Computed values

Task: estimate the MACE-MPA-0 (machine-learned potential) result for D022 MoNi3 in I4/mmm.
Answer: G<sub>VRH</sub> 104.5 GPa, Young's modulus (Voigt–Reuss–Hill average) 275.8 GPa, C11 340.3 GPa, C12 212.1 GPa, C13 200.5 GPa and C33 382.9 GPa

Q: What does GGA-PBEsol give for W<sub>2</sub>Mo<sub>5</sub> in I4/mmm?
A: The G<sub>VRH</sub> is 134.4 GPa, the Young's modulus (Voigt–Reuss–Hill average) is 349.6 GPa, the C11 is 507.1 GPa, the C12 is 185.4 GPa, the C13 is 182.9 GPa and the C33 is 512.7 GPa.

Task: estimate the rVV10 result for Sb4Te3SeBr4 in P3m1.
Answer: G<sub>VRH</sub> 14.08 GPa, Young's modulus (Voigt–Reuss–Hill average) 35.95 GPa, C11 57.02 GPa, C12 17.24 GPa, C13 16.89 GPa and C33 33.28 GPa

Q: What does PET-MAD-S 1.6 (machine-learned potential) give for Ti<sub>2</sub>Pd<sub>2</sub>In in P4/mbm?
A: The G<sub>VRH</sub> is 51.04 GPa, the Young's modulus (Voigt–Reuss–Hill average) is 136.0 GPa, the C11 is 200.5 GPa, the C12 is 107.4 GPa, the C13 is 107.1 GPa and the C33 is 174.6 GPa.

Q: What does EAM (force field) give for TaW<sub>3</sub>Mo<sub>8</sub> in Immm?
A: The G<sub>VRH</sub> is 125.0 GPa, the Young's modulus (Voigt–Reuss–Hill average) is 326.9 GPa, the ν<sub>H</sub> is 0.308, the polycrystalline longitudinal sound velocity is 5.876 km/s, the transverse sound velocity v<sub>t</sub> of the polycrystalline aggregate is 3.095 km/s and the elastic-constant Debye temperature T<sub>D</sub> is 409.6 K.

Q: What does PET-OMAD-S (machine-learned potential) give for HfZrGe<sub>2</sub> in Pmc2<sub>1</sub>?
A: The G<sub>VRH</sub> is 65.48 GPa, the Young's modulus (Voigt–Reuss–Hill average) is 167.1 GPa, the ν<sub>H</sub> is 0.276, the polycrystalline longitudinal sound velocity is 4.713 km/s, the transverse sound velocity v<sub>t</sub> of the polycrystalline aggregate is 2.622 km/s and the elastic-constant Debye temperature T<sub>D</sub> is 331.2 K.

Q: What does PET-OMAD-S (machine-learned potential) give for Ag2Nb2SeS5 in Cm?
A: The G<sub>VRH</sub> is 31.86 GPa, the Young's modulus (Voigt–Reuss–Hill average) is 85.59 GPa, the maximum zone-centre phonon frequency ω<sub>max</sub> of the modelled cell is 362.3 1/cm, the enthalpy of mixing ΔH<sub>mix</sub> from the Cmcm end members AgNbSe<sub>3</sub> and AgNbS<sub>3</sub> is -0.269 meV/atom, the ν<sub>H</sub> is 0.343 and the polycrystalline longitudinal sound velocity is 4.772 km/s.

Task: estimate the PET-OMat-S (machine-learned potential) result for Y<sub>7</sub>Ni<sub>2</sub>Se<sub>2</sub> in Imm2.
Answer: G<sub>VRH</sub> 31.44 GPa, Young's modulus (Voigt–Reuss–Hill average) 80.53 GPa, maximum zone-centre phonon frequency ω<sub>max</sub> of the modelled cell 172.7 1/cm, ν<sub>H</sub> 0.281, polycrystalline longitudinal sound velocity 4.324 km/s and transverse sound velocity v<sub>t</sub> of the polycrystalline aggregate 2.387 km/s

Q: What does PET-OMat-S (machine-learned potential) give for SrRhGe<sub>3</sub> in I4mm?
A: The G<sub>VRH</sub> is 27.43 GPa, the Young's modulus (Voigt–Reuss–Hill average) is 73.61 GPa, the C11 is 103.9 GPa, the C12 is 65.28 GPa, the C13 is 62.26 GPa and the C33 is 111.8 GPa.

Q: What does SevenNet-l3i5 (machine-learned potential) give for PdAu<sub>6</sub>In<sub>2</sub> in C2/m?
A: The G<sub>VRH</sub> is 7.46 GPa, the Young's modulus (Voigt–Reuss–Hill average) is 21.91 GPa, the ν<sub>H</sub> is 0.468, the polycrystalline longitudinal sound velocity is 2.879 km/s, the transverse sound velocity v<sub>t</sub> of the polycrystalline aggregate is 0.704 km/s and the elastic-constant Debye temperature T<sub>D</sub> is 90.31 K.

Task: estimate the PET-OMat-S (machine-learned potential) result for Sc6NiGa5 in Cmmm.
Answer: G<sub>VRH</sub> 32.91 GPa, Young's modulus (Voigt–Reuss–Hill average) 86.78 GPa, ν<sub>H</sub> 0.318, polycrystalline longitudinal sound velocity 4.930 km/s, transverse sound velocity v<sub>t</sub> of the polycrystalline aggregate 2.546 km/s and elastic-constant Debye temperature T<sub>D</sub> 321.1 K

Task: estimate the PET-OMat-S (machine-learned potential) result for FePt<sub>4</sub>Pd<sub>4</sub> in I4/mmm.
Answer: G<sub>VRH</sub> 61.16 GPa, Young's modulus (Voigt–Reuss–Hill average) 162.1 GPa, C11 263.1 GPa, C12 82.91 GPa, C13 125.6 GPa and C33 199.9 GPa

Task: estimate the PET-OMAD-S (machine-learned potential) result for Mg6Si3Ge in Amm2.
Answer: G<sub>VRH</sub> 26.95 GPa, Young's modulus (Voigt–Reuss–Hill average) 69.90 GPa, maximum zone-centre phonon frequency ω<sub>max</sub> of the modelled cell 380.9 1/cm, enthalpy of mixing ΔH<sub>mix</sub> from the P4/mbm end members Mg<sub>3</sub>Si<sub>2</sub> and Mg<sub>3</sub>Ge<sub>2</sub> 2.068 meV/atom, ν<sub>H</sub> 0.297 and polycrystalline longitudinal sound velocity 5.958 km/s

Task: estimate the GGA-PBEsol result for PbSn<sub>3</sub>Se<sub>4</sub> in Cmmm.
Answer: G<sub>VRH</sub> 30.64 GPa, Young's modulus (Voigt–Reuss–Hill average) 77.62 GPa, ν<sub>H</sub> 0.267, polycrystalline longitudinal sound velocity 3.761 km/s, transverse sound velocity v<sub>t</sub> of the polycrystalline aggregate 2.121 km/s and elastic-constant Debye temperature T<sub>D</sub> 234.8 K

Q: What does EAM (force field) give for MgPd<sub>3</sub>Au<sub>3</sub> in P6<sub>3</sub>/m?
A: The G<sub>VRH</sub> is 31.31 GPa, the Young's modulus (Voigt–Reuss–Hill average) is 87.96 GPa, the C11 is 197.9 GPa, the C12 is 139.7 GPa, the C13 is 118.0 GPa and the C33 is 237.6 GPa.

Task: estimate the PET-OMat-S (machine-learned potential) result for Tl<sub>2</sub>PdClBr<sub>3</sub> in Amm2.
Answer: G<sub>VRH</sub> 5.52 GPa, Young's modulus (Voigt–Reuss–Hill average) 14.32 GPa, ν<sub>H</sub> 0.297, polycrystalline longitudinal sound velocity 1.908 km/s, transverse sound velocity v<sub>t</sub> of the polycrystalline aggregate 1.025 km/s and elastic-constant Debye temperature T<sub>D</sub> 103.5 K

Q: What does GGA-PBEsol give for rhombohedral perovskite potassium niobate?
A: The G<sub>VRH</sub> is 47.18 GPa, the Young's modulus (Voigt–Reuss–Hill average) is 126.6 GPa, the ν<sub>H</sub> is 0.342, the polycrystalline longitudinal sound velocity is 6.487 km/s, the transverse sound velocity v<sub>t</sub> of the polycrystalline aggregate is 3.182 km/s and the elastic-constant Debye temperature T<sub>D</sub> is 454.5 K.

Task: estimate the GGA-PBEsol result for Ga<sub>2</sub>BAs<sub>2</sub>Sb in Imm2.
Answer: G<sub>VRH</sub> 52.88 GPa, Young's modulus (Voigt–Reuss–Hill average) 129.5 GPa, ν<sub>H</sub> 0.225, polycrystalline longitudinal sound velocity 5.162 km/s, transverse sound velocity v<sub>t</sub> of the polycrystalline aggregate 3.076 km/s and elastic-constant Debye temperature T<sub>D</sub> 368.1 K

Q: What does MACE-MPA-0 (machine-learned potential) give for MoZr2N3 in P21/m?
A: The G<sub>VRH</sub> is 104.1 GPa, the Young's modulus (Voigt–Reuss–Hill average) is 275.7 GPa, the maximum zone-centre phonon frequency ω<sub>max</sub> of the modelled cell is 526.0 1/cm, the ν<sub>H</sub> is 0.324, the polycrystalline longitudinal sound velocity is 7.260 km/s and the transverse sound velocity v<sub>t</sub> of the polycrystalline aggregate is 3.708 km/s.

Q: What does AM05 give for Ba<sub>4</sub>SO<sub>3</sub> in P-43m?
A: The G<sub>VRH</sub> is 6.48 GPa, the Young's modulus (Voigt–Reuss–Hill average) is 18.59 GPa, the maximum zone-centre phonon frequency ω<sub>max</sub> of the modelled cell is 349.0 1/cm, the enthalpy of mixing ΔH<sub>mix</sub> from the F-43m end members BaO and BaS is 51.29 meV/atom, the ν<sub>H</sub> is 0.434 and the polycrystalline longitudinal sound velocity is 3.518 km/s.

Task: estimate the GGA-PBEsol result for In3Ga3As2Sb4 in Cm.
Answer: G<sub>VRH</sub> 26.32 GPa, Young's modulus (Voigt–Reuss–Hill average) 67.24 GPa, ν<sub>H</sub> 0.277 and Vickers hardness (empirical model) 3.974 GPa

Task: estimate the PET-OMat-S (machine-learned potential) result for Mn<sub>3</sub>Ni in I4/mmm.
Answer: G<sub>VRH</sub> 78.98 GPa, Young's modulus (Voigt–Reuss–Hill average) 190.0 GPa, C11 156.8 GPa, C12 68.32 GPa, C13 86.52 GPa and C33 167.7 GPa

Task: estimate the SevenNet-l3i5 (machine-learned potential) result for Ag<sub>4</sub>Au<sub>4</sub>Sn in Imm2.
Answer: G<sub>VRH</sub> 10.71 GPa, Young's modulus (Voigt–Reuss–Hill average) 31.01 GPa, maximum zone-centre phonon frequency ω<sub>max</sub> of the modelled cell 123.1 1/cm, enthalpy of mixing ΔH<sub>mix</sub> from the I4/mmm end members Au<sub>8</sub>Sn and Ag<sub>8</sub>Sn -36.23 meV/atom, ν<sub>H</sub> 0.448 and polycrystalline longitudinal sound velocity 2.925 km/s

Q: What does MACE-MPA-0 (machine-learned potential) give for Sc<sub>4</sub>Cu<sub>4</sub>Al<sub>4</sub>InSn<sub>3</sub> in Immm?
A: The G<sub>VRH</sub> is 48.53 GPa, the Young's modulus (Voigt–Reuss–Hill average) is 121.6 GPa, the maximum zone-centre phonon frequency ω<sub>max</sub> of the modelled cell is 296.1 1/cm, the enthalpy of mixing ΔH<sub>mix</sub> from the Pmmm end members ScCuAlSn and ScCuAlIn is -1.740 meV/atom, the ν<sub>H</sub> is 0.253 and the polycrystalline longitudinal sound velocity is 5.012 km/s.

Q: What does HSE give for Al<sub>2</sub>Ga<sub>4</sub>P<sub>5</sub>As in P1?
A: The G<sub>VRH</sub> is 53.32 GPa, the Young's modulus (Voigt–Reuss–Hill average) is 132.6 GPa, the enthalpy of mixing ΔH<sub>mix</sub> from the C2 end members Ga<sub>6</sub>P<sub>5</sub>As and Al<sub>6</sub>P<sub>5</sub>As is 3.961 meV/atom, the ν<sub>H</sub> is 0.243, the Vickers hardness (empirical model) is 8.051 GPa and the polycrystalline longitudinal sound velocity is 6.485 km/s.

Task: estimate the PET-OMat-S (machine-learned potential) result for Cd<sub>6</sub>MgZnS<sub>8</sub> in Pm.
Answer: G<sub>VRH</sub> 18.90 GPa, Young's modulus (Voigt–Reuss–Hill average) 50.83 GPa, maximum zone-centre phonon frequency ω<sub>max</sub> of the modelled cell 345.1 1/cm, enthalpy of mixing ΔH<sub>mix</sub> from the R3m end members Cd<sub>3</sub>ZnS<sub>4</sub> and Cd<sub>3</sub>MgS<sub>4</sub> 0.140 meV/atom, ν<sub>H</sub> 0.345 and polycrystalline longitudinal sound velocity 4.338 km/s

Task: estimate the PET-OMAD-S (machine-learned potential) result for MgYAl<sub>4</sub> in Immm.
Answer: G<sub>VRH</sub> 41.00 GPa, Young's modulus (Voigt–Reuss–Hill average) 100.7 GPa, ν<sub>H</sub> 0.228, polycrystalline longitudinal sound velocity 6.081 km/s, transverse sound velocity v<sub>t</sub> of the polycrystalline aggregate 3.610 km/s and elastic-constant Debye temperature T<sub>D</sub> 442.5 K

Task: estimate the SevenNet-0 (machine-learned potential) result for ZrNbN in P4/nmm.
Answer: G<sub>VRH</sub> 40.32 GPa, Young's modulus (Voigt–Reuss–Hill average) 111.0 GPa, C11 225.6 GPa, C12 145.7 GPa, C13 117.5 GPa and C33 169.2 GPa

Q: What does PET-OMat-S (machine-learned potential) give for CoPt<sub>2</sub>O<sub>6</sub> in P-31m?
A: The G<sub>VRH</sub> is 56.10 GPa, the Young's modulus (Voigt–Reuss–Hill average) is 147.4 GPa, the C11 is 256.8 GPa, the C12 is 119.8 GPa, the C13 is 89.36 GPa and the C33 is 144.7 GPa.

Q: What does MACE-MPA-0 (machine-learned potential) give for Hf<sub>2</sub>Ru<sub>6</sub>C in Fm-3m?
A: The G<sub>VRH</sub> is 90.10 GPa, the Young's modulus (Voigt–Reuss–Hill average) is 240.7 GPa, the C11 is 318.7 GPa, the C12 is 207.7 GPa, the C44 is 124.7 GPa and the ν<sub>H</sub> is 0.336.

Q: What does PET-OMat-S (machine-learned potential) give for LiAg<sub>3</sub>Cd<sub>2</sub>Ge<sub>2</sub>Se<sub>6</sub>Te<sub>2</sub> in P1?
A: The G<sub>VRH</sub> is 13.97 GPa, the Young's modulus (Voigt–Reuss–Hill average) is 37.33 GPa, the maximum zone-centre phonon frequency ω<sub>max</sub> of the modelled cell is 323.8 1/cm, the enthalpy of mixing ΔH<sub>mix</sub> from the Cm end members Li<sub>2</sub>CdGeSe<sub>3</sub>Te and Ag<sub>2</sub>CdGeSe<sub>3</sub>Te is -0.001 meV/atom, the ν<sub>H</sub> is 0.336 and the polycrystalline longitudinal sound velocity is 3.280 km/s.

Q: What does MACE-MPA-0 (machine-learned potential) give for LiTlZnSe2 in C2/m?
A: The G<sub>VRH</sub> is 10.81 GPa, the Young's modulus (Voigt–Reuss–Hill average) is 27.61 GPa, the ν<sub>H</sub> is 0.277, the polycrystalline longitudinal sound velocity is 2.477 km/s, the transverse sound velocity v<sub>t</sub> of the polycrystalline aggregate is 1.376 km/s and the elastic-constant Debye temperature T<sub>D</sub> is 155.5 K.